compound	symmetry	system	measured	method	remark	result
ordered Mg0.5Zn0.5Se	P6_3mc	Mg-site Cu, biaxially strained by +1.2% in the ordered crystal's own (0001) plane, 1 out of 8	-	PBE	doubtful: the moment doesn't fit the electron count, so bands are partly filled on this k-mesh	net spin moment of the cell 0.887 μB; largest spin moment on one atom 0.288 μB
bcc Fe	Im-3m	(001) surface, 5.7 Å film	Fe (Im-3m): mean surface energy 2.1 J/m² (generally measured just below the melting point)	RPBE	doubtful: it includes the strain energy of another functional's geometry	surface energy 2.42 J/m²
CoCu3(11-20) surface	R-3m	3.7 Å thick film	-	PBEsol	-	density of states within about 0.2 eV of the Fermi level 0.634 states/eV per atom; spin polarisation near the Fermi level -52.60 %; largest spin moment on one atom 1.828 μB
MnFeTe2(11-20) surface	P-3m1	8.3 Å thick film	-	PBE	-	calculated band gap 0.00 eV
Al2CTe	-	slab model of the (11-20) surface, film thickness ~7 Å, plane indexed on the ordered lattice, Se replacing the outermost Te atoms	-	LDA	-	calculated band gap 0.87 eV
ordered Rb0.5Na0.5F(110) surface	P4/mmm	13.2 Å thick film	-	HSE06@PBE	-	calculated band gap 6.45 eV
ordered PtS0.5Se1.5	P2/m	free-standing 2D crystal, 1L nanosheet	-	PBE+D3(BJ)	-	mean distance to the nearest neighbour 2.458 Å; height between the outermost atoms 7.575 Å; lattice constant a 3.682 Å; lattice constant b 6.380 Å
WS2 (tungsten(IV) sulfide)	-	neutral S on the W site in a sheet, 36-atom supercell	-	HSEsol	-	electron affinity 4.80 eV
TaS2 (tantalum disulphide)	-	Ta-site Fe in a sheet, substituted fraction x = 1/12	-	PBE	doubtful	work function 5.18 eV
ordered Hf0.5Ti0.5O2(100) surface	C2/m	18.3 Å thick film	-	MACE-MPA-0 (machine-learned potential)	-	surface energy 1.46 J/m²
C15 ZrV2	Fd-3m	-	-	PET-OMat-S (machine-learned potential)	-	formation energy 0.04 eV per atom
PdAu2	-	slab model of the (001) surface, thickness of about 12 Å, with substitution of the outermost Au by Ag	-	LDA	-	density of states within about 0.2 eV of the Fermi level 0.407 states/eV per atom